Simulation summary

## Si-C bond breaking by HF2⁻ in the water-solvated Si(CH3)(OH)2-CH3 cluster model of a low-permittivity organosilicate, 3 further explicit waters, etchant at 1 mol/L, associative path
ωB97M-V/SMD//B3LYP-D4 results
remark: this method missed its lab check
ΔG(separated reactants → reactant complex) at 25 °C: 15.9 kJ mol⁻¹
Gibbs free energy change at 25 °C from the separated reactants to transition state 1 (Si-F bond-forming step): 64.6 kJ mol⁻¹
Gibbs energy of the addition intermediate at 25 °C measured from the isolated reactants: 62.0 kJ mol⁻¹
ΔG_TS2 relative to the free reactants (Si-C breaking with H transfer, T = 25 °C): 151.8 kJ mol⁻¹
G(product complex) − G(separated reactants) at 25 °C: -91.3 kJ mol⁻¹

## a single Co adatom on two layers of pseudomorphic Rh on Ru(0001)
RPBE results
remark: the same calculation in r2SCAN+rVV10 missed its lab check on metal adatoms; the added element's arrangement is assumed
adatom adsorption energy E_ads (gas-phase atom as zero, negative if bound): -3.410 eV

## magnesium oxide, Re(Mg), in its lowest form at each charge
HSE06 results
remark: the supercell may bias an open shell's anisotropy; not checked against measurements
minimum dE_f/dε over defect orientations for biaxial tensile strain in the (001) plane, charge state 0: -58 meV/%
largest (most positive or least negative) strain derivative of the formation energy among defect orientations, (001) biaxial tension, q = 0: -26 meV/%
strain derivative of the defect formation energy for uniaxial stress along [110] (tensile strain positive), charge state 0, minimum over defect orientations: -27 meV/%
strain derivative of the defect formation energy for uniaxial stress along [110] (tensile strain positive), charge state 0, maximum over defect orientations: -12 meV/%

## initially bare Cu2O(111) surface at HBr coverage of 7.3 nm⁻², 1.24 nm² cell
HSE06//r2SCAN+rVV10 results
remark: a rebuilt layer, which a real surface needn't reach
valence band maximum of the slab's upper half relative to vacuum: -6.17 eV
E_CBM − E_vac for the slab's top half: -3.62 eV

## fluorinated α-Al2O3(0001), with 10.2 F per nm², reaction Al* + F* + Al(CH3)3(g) → Al(CH3)* + AlF(CH3)2(g) at a top Al atom (originally bonded to 3 F and 3 O), in a rebuilt form of the surface, 1.37 nm² cell
ωB97M-V//r2SCAN+rVV10 results
remark: not checked against measurements; a state may be metastable; the surface has many rebuilt forms, and lower ones may exist
reaction energy for uptake of the ligand: -0.17 eV

## HCOO adsorbed on Rh(111) precovered with 1.3 hfac per nm², 1.57 nm² cell, hfac: hexafluoroacetylacetonate
r2SCAN+rVV10//rev-vdW-DF2 results
remark: the same calculation in rev-vdW-DF2 missed its lab check on clean surfaces; the slab's lower magnetic state isn't used
E_f [H2O(g)/CH4(g)/H2(g) reference]: 1.04 eV

## parallel-plate capacitor of wurtzite-type Al0.67Sc0.33N(0001) with both Pt(111) plates grounded, 8 cation planes thick, ordered alloy with zigzag chains of the rarer cation, fcc Pt strained to fit the film, abrupt single-domain model, with Nb in place of the metal of the electrode's first plane at its top interface, polarized away from the top interface
LDA on r2SCAN+rVV10 geometries results
remark: not checked against measurements; an electrode reconstructed
out-of-plane electric field E_z inside the film (negative if antiparallel to P): 7.5 MV/cm

## adsorbate-free Ir (111) facet, N atom (bonded to 2 C and Hf) of intact adsorbed HfCp(NMe2)3, coverage 0.98 per nm²
r2SCAN ΔSCF on r2SCAN+rVV10 geometries results
remark: not checked against measurements; partly dissociated, with a bond stretched by over 18%
initial-state part of the N 1s shift (relative to N bonded to 2 C and Hf in gaseous HfCp(NMe2)3, a mean over 3 such atoms, after adding the adsorbate-free surface's work function): 1.84 eV

## reaction Ta(NH3)Cp(CO)3* → Ta(NH3)Cp(CO)2* + CO* on N-terminated ε-TaN(10-11)
harmonic transition-state theory on r2SCAN+rVV10//rev-vdW-DF2 results
remark: the same calculation in rev-vdW-DF2 missed its lab check on barriers; the barrier may be too low, as DFT didn't follow the whole path
log10(k_f/s⁻¹) at 200 °C: 7.1
log10(k_f/s⁻¹) at 300 °C: 8.1
log10(k_f/s⁻¹) at 400 °C: 8.7

## cubic yttria, N(O)-V(Y) pair, charge +2, on the Y site with 6 O at 2.25 to 2.33 Å, atom: Y with 5 O at 2.17 to 2.28 Å, 2.4 Å from the defect
r2SCAN ΔSCF results
remark: such values missed their lab check, which had only other elements
Y 3d binding energy shift with respect to the corresponding site in the pristine bulk: 0.78 eV
Y 3d core-level binding energy shift relative to the average over Y sites in the perfect crystal: 0.76 eV
initial-state Y 3d binding-energy shift with respect to the corresponding site in the pristine crystal: 0.83 eV
final-state contribution to the Y 3d core-level shift relative to the same site in the perfect crystal: -0.05 eV

## rupture of the Zr–O linkage of Zr(OSiH3)2(OH)–OSiH3 (a molecular model of zirconium silicate) on reaction with HCl in water, 3 further explicit waters, etchant at 1 mol/L, its parts already together, an alternative to the lowest path found, a path on which the metal first binds the new group
ωB97M-V/SMD//B3LYP-D4 results
remark: this method missed its lab check; the metal has fewer neighbors than in many solids, so may react far more easily than its film; the metal may hold too few waters; ωB97M-V's barriers on metals are below measured ones; forms with a further bridge, which can be much lower, were left out
maximum Gibbs energy rise from the reactants or any minimum to a later transition state at 25 °C: 97.0 kJ mol⁻¹

## gaseous RuH(Me-amd)2I(CO), Me-amd: N,N'-dimethylacetamidinate
ωB97X-D3(BJ) results
μ_tot: 5.91 D

## abstraction Nb(CH3O)5(g) + OH(g) → Nb(CH3O)4(HCHO)(g) + H2O(g)
PW6B95-D3(BJ)//ωB97X-D3(BJ) results
remark: the same calculation in ωB97M-V missed its lab check on activation energies
298 K activation enthalpy for the doublet channel measured from the separated-reactant asymptote: -76.4 kJ mol⁻¹

## N vacancy complexed with H near the interface of coherently strained Al0.25Ga0.75N on GaN(0001), 1.6 Å into the Al0.25Ga0.75N from interface 2, the N face, (000-1), of GaN against Al0.25Ga0.75N
HSE06 results
remark: one site in one model; a metastable level; the passivant doesn't stay bonded at the defect; this method missed its lab check
(+2/+1) charge transition level above the VBM of GaN: 2.45 eV

## InAl7N8 in Cm, No. 8, Pd(i), an ordered alloy
r2SCAN results
remark: the spin is unsure; a lower state may be missing
number of unpaired spins in charge state +4: 0.0
number of unpaired spins in charge state +3: 1
number of unpaired spins in charge state +2: 2
number of unpaired spins in charge state +1: 1
number of unpaired spins in charge state 0: 0.0
Pd site-projected magnetic moment inside the PAW augmentation sphere, defect charge +3: 0.47 μB

## zinc-blende GaP in F-43m, Cu on Ga's site, net spin 1 μB at charge -1 and 0 μB at charge -2
DD-r2SCAN results
ΔQ in the one-dimensional configuration coordinate diagram (-1/-2): 1.62 amu^½ Å
maximum ionic displacement between the -1 and -2 charge states: 0.06 Å

## B substituting for Si at the Σ9 (221)[1-10] symmetric tilt grain boundary in diamond-cubic Si, substituting for Si 3.9 Å from the boundary plane, charge 0, one solute atom per 1.33 nm²
r2SCAN results
remark: not checked against measurements; its zero is rough, as the thin grains aren't like the bulk; a carrier is delocalized, so it depends on the cell's size
dopant or impurity segregation energy, bulk Si substitutional site as zero (negative if trapped): 0.03 eV

## clean rutile TiO2 (110) surface, ordered monolayer of the sulfonic acid C12H26O3S (R-SO3H → RSO3* + H*, R = dodecyl, H* on a surface anion)
optB88-vdW on rev-vdW-DF2 geometries results
remark: not checked against measurements; sensitive to the slab's thickness; a small difference, which magnifies errors; at one density or more, not every molecule is bonded to the surface; at one density or more, protons moved, so the layer isn't quite the equation's product
ΔE_rxn per additional molecule for a coverage change from 3.49 to 5.23 nm⁻² (exothermic if negative): -2.1 eV

## amorphous In-Ga-Zn oxide (In:Ga:Zn = 2:2:1), O atom (of a hydroxyl; neighbours In at 2.16 Å (which has 5 O), In at 2.24 Å (6 O), In at 2.30 Å (6 O); H at 1.020 Å; 1.02 Å from the defect) at interstitial H (charge +1; as a hydroxyl; nearest metals In at 2.3 Å, In at 2.6 Å, In at 2.7 Å, In at 2.7 Å and Ga at 3.0 Å), 1 eV broadening, energy scale calibrated to ZnO's measured peak
LAK with a full core hole on r2SCAN geometries results
remark: such values missed their lab check; a learned potential made the glass; includes a lasting rearrangement of the glass
O K-edge absorption threshold (taken at a cross-section of 0.25 Mb): 533.14 eV
O K-edge absorption centroid position in the 528–548 eV window: 539.40 eV
energy position of peak 1 of 3 in the O K-edge X-ray absorption near-edge structure: 534.7 eV
energy position of oxygen K-edge XANES peak 2 of 3: 539.9 eV
photon energy at the 3rd of 3 O K-edge absorption maxima: 545.5 eV

## gallium nitride, Be(Ga)-O(N) pair, charge 0
r2SCAN results
remark: such values missed their lab check
ΔE_B(N 1s) relative to the perfect crystal (initial state, mean of 3 atoms 2.3 Å from the defect centre): -0.37 eV
initial-state N 1s core-level binding-energy shift relative to the perfect crystal (single atom 4.1 Å from the defect center, lower value of the 2 inequivalent sites at that distance): -0.15 eV
mean N 1s BE shift vs. defect-free bulk in the initial-state approximation (3 atoms 4.1 Å from the defect centre, higher-valued of 2 groups at this distance): 0.09 eV

## HZO in Pc, No. 7, Mg(Hf)-Ta(Hf) pair, polar orthorhombic phase, Hf and Zr in alternate (001) planes, charge -1, atom: O with 1 Ta at 1.87 Å, 1 Zr at 2.22 Å and 1 Mg at 2.28 Å, 1.9 Å from the defect
HSE06 ΔSCF on r2SCAN geometries results
remark: such values missed their lab check
O 1s binding energy shift with respect to the corresponding site in the pristine bulk: 0.09 eV
O 1s core-level binding energy shift relative to the average over O sites in the perfect crystal: -0.15 eV

## amorphous Ga-Zn oxide (Ga:Zn = 2:1), O atom (bonded to 1 Ga and 2 Zn; 2.35 Å from the defect) at an O vacancy holding two H (charge 0; as two H on metals; the missing O was bonded to 2 Ga and 2 Zn; nearest metals Zn at 1.7 Å, Ga at 2.0 Å, Ga at 2.2 Å, Zn at 2.4 Å and Zn at 3.5 Å)
r2SCAN results
remark: such values missed their lab check; a learned potential made the glass
electric quadrupole coupling constant C_Q of the O-17 nucleus: 5.90 MHz
quadrupolar asymmetry parameter η_Q: 0.07

## low-cristobalite SiO2(101) (single-silanol coverage: 4.9 nm⁻²), band of the O-H stretch of hydrogen-bonded OH bonded to Si (the 3rd highest in wavenumber of 4 such; one mode per cell) at the reacting site before the step Si-O-H* + HfCl4 → Si-O-HfCl3* + HCl (earlier: SiCl4 binds at O-H and loses Cl as HCl, then H2O replaces the grafted group's Cl with OH, releasing HCl (three times)), 1.6 nm² cell
PBEsol results
mean bond distance of the stretching bonds: 1.003 Å

## WC in P-6m2, Br trapped at a vacancy of C, Br next to 6 W and 8 C
PBEsol on rescaled r2SCAN geometries results
remark: not checked against measurements; the small cell strains the interstitial, raising its energy
binding energy of interstitial bromine to the vacancy excluding ZPE (positive for attraction): 7.48 eV
Br–vacancy binding energy (relative to interstitial Br, positive for attraction, with r2SCAN ZPE correction): 7.48 eV